Computed values

[PET-OMat-S (machine-learned potential)] SrPdFeAs2 (F222), uniaxial strain ε = +1.6% along [001]: strain energy = 0.252 meV/atom, uniaxial normal stress (compression negative) = 0.210 GPa
[DFT (PBEsol)] Cs2YScSe4 (P-3m1), under biaxial strain of +3.6% in the (11-20) plane: strain energy = 18.39 meV/atom, half-trace of the in-plane stress tensor (compression negative) = 2.693 GPa
[PET-MAD-S 1.6 (machine-learned potential)] ordered Ga0.8Al0.2P0.4As0.6 (Imm2), (010) plane strained biaxially by +2.4%, remaining dimensions unchanged: strain energy = 12.85 meV/atom, half-trace of the in-plane stress tensor (compression negative) = 3.751 GPa
[PET-MAD-S 1.6 (machine-learned potential)] TaSiC2 (P3m1), +1.6% biaxial strain in the (0001) plane: strain energy = 5.589 meV/atom, half-trace of the in-plane stress tensor (compression negative) = 4.496 GPa
[PET-OMAD-S (machine-learned potential)] 21H-SiC, under biaxial strain of +3% in the (0001) plane: strain energy = 31.00 meV/atom, half-trace of the in-plane stress tensor (compression negative) = 15.12 GPa
[DFT (PBEsol)] pyrite-type PbO2, uniaxial strain ε = +1% along [111]: strain energy = 0.679 meV/atom, uniaxial normal stress (compression negative) = 1.813 GPa
[PET-MAD-S 1.6+D3(BJ) (machine-learned potential)] LiCaCl3 (Cmc2_1), applied [001]–[010] shear of +2.25%: strain energy = 0.493 meV/atom, shear stress component = 0.334 GPa
[r2SCAN meta-GGA] Rb2AgLaCl6 (Fm-3m), +0.75% biaxial strain in the (110) plane: strain energy = 0.210 meV/atom, half-trace of the in-plane stress tensor (compression negative) = 0.198 GPa
[rigid-ion Morse (force field)] β-Al2TiO5, uniaxial strain ε = -1% along [001] (remark: doubtful: it relaxed to a cell whose proportions differ from the given one's by over 8%): strain energy = 0.551 meV/atom, uniaxial normal stress (compression negative) = -1.779 GPa
[MACE-MPA-0 (machine-learned potential)] Ti2Co3Al (P4/mmm), -2.25% biaxial strain in the (001) plane, other dimensions held: strain energy = 16.07 meV/atom, half-trace of the in-plane stress tensor (compression negative) = -9.385 GPa
[PET-OMAD-S (machine-learned potential)] In8AlGaAs10 (Cm), +2% uniaxial strain along [010], other dimensions held: strain energy = 3.254 meV/atom, uniaxial normal stress (compression negative) = 1.871 GPa
[PET-OMat-S (machine-learned potential)] Pt2Si3 (P6_3/mmc), +1% strain along [11-20], no Poisson relaxation: strain energy = 1.176 meV/atom, uniaxial normal stress (compression negative) = 2.202 GPa
[N12] Ga3AlAs3Sb (R3m), +2.4% biaxial strain in the (0001) plane: strain energy = 11.27 meV/atom, half-trace of the in-plane stress tensor (compression negative) = 3.183 GPa
[r2SCAN meta-GGA] AuAgCl6 (P312), +1.5% biaxial strain in the (0001) plane: strain energy = 1.191 meV/atom, half-trace of the in-plane stress tensor (compression negative) = 0.676 GPa
[WC] tetragonal ZrO2, applied [001]–[110] shear of +0.75%: strain energy = 0.085 meV/atom, shear stress component = 0.369 GPa
[PET-OMat-S (machine-learned potential)] Co2RhNi2Al5 (Amm2), +1% biaxial strain in the (010) plane: strain energy = 2.498 meV/atom, half-trace of the in-plane stress tensor (compression negative) = 3.202 GPa
[CHGNet 0.3.0 (machine-learned potential)] PrNi5 (P6/mmm), under biaxial strain of +0.8% in the (0001) plane: strain energy = 1.033 meV/atom, half-trace of the in-plane stress tensor (compression negative) = 1.400 GPa
[r2SCAN meta-GGA] CrSi (P213), +1.5% biaxial strain in the (110) plane: strain energy = 7.385 meV/atom, half-trace of the in-plane stress tensor (compression negative) = 6.356 GPa
[SevenNet-0 (machine-learned potential)] chalcopyrite MgSiAs2 (I-42d), (100) plane strained biaxially by -4.5%, remaining dimensions unchanged: strain energy = 40.30 meV/atom, half-trace of the in-plane stress tensor (compression negative) = -6.475 GPa
[EAM (force field)] TaMo3 (Immm), uniaxial strain ε = -2% along [001]: strain energy = 5.639 meV/atom, uniaxial normal stress (compression negative) = -5.552 GPa
[PET-OMAD-S (machine-learned potential)] thortveitite-type In2Si2O7, uniaxial strain ε = -1.6% along [001]: strain energy = 1.296 meV/atom, uniaxial normal stress (compression negative) = -2.131 GPa
[r2SCAN meta-GGA] Pb2CdSnSe2S2 (Pm), under biaxial strain of +0.8% in the (100) plane: strain energy = 0.554 meV/atom, half-trace of the in-plane stress tensor (compression negative) = 0.552 GPa
[PET-OMat-S+D3(BJ) (machine-learned potential)] Sc2CI2 (P-3m1), under biaxial strain of -1% in the (0001) plane: strain energy = 2.539 meV/atom, half-trace of the in-plane stress tensor (compression negative) = -1.835 GPa
[PET-OMat-S (machine-learned potential)] Ti2W5 (C2/m), -0.8% uniaxial strain along [010]: strain energy = 0.780 meV/atom, uniaxial normal stress (compression negative) = -1.934 GPa
[DFT (PBEsol)] MgHg5Te6 (P3m1), uniaxial strain ε = +0.5% along [11-20]: strain energy = 0.077 meV/atom, uniaxial normal stress (compression negative) = 0.159 GPa
[r2SCAN meta-GGA] Y3ScO6 (R3), +1.6% uniaxial strain along [0001]: strain energy = 1.622 meV/atom, uniaxial normal stress (compression negative) = 2.371 GPa
[PET-OMAD-S (machine-learned potential)] cubic perovskite BaNbO3 (Pm-3m), +2% biaxial strain in the (110) plane: strain energy = 10.26 meV/atom, half-trace of the in-plane stress tensor (compression negative) = 5.879 GPa
[r2SCAN meta-GGA] LaAlTeSe (Pm), -2.25% strain along [010], no Poisson relaxation: strain energy = 4.405 meV/atom, uniaxial normal stress (compression negative) = -2.286 GPa
[DFT (PBEsol)] Ga2PAs (Cm), +3% biaxial strain in the (010) plane: strain energy = 19.25 meV/atom, half-trace of the in-plane stress tensor (compression negative) = 4.631 GPa
[PET-OMat-S (machine-learned potential)] Y3SiN (Cmcm), (001) plane strained biaxially by +1%, remaining dimensions unchanged: strain energy = 2.282 meV/atom, half-trace of the in-plane stress tensor (compression negative) = 1.716 GPa
[DFT (PBEsol)] Pb3Si3N8 (P-6), +1.6% biaxial strain in the (0001) plane: strain energy = 4.565 meV/atom, half-trace of the in-plane stress tensor (compression negative) = 3.450 GPa
[PET-OMat-S (machine-learned potential)] MoCr2C (Cmcm), uniaxial strain ε = +1.5% along [100]: strain energy = 1.925 meV/atom, uniaxial normal stress (compression negative) = 3.892 GPa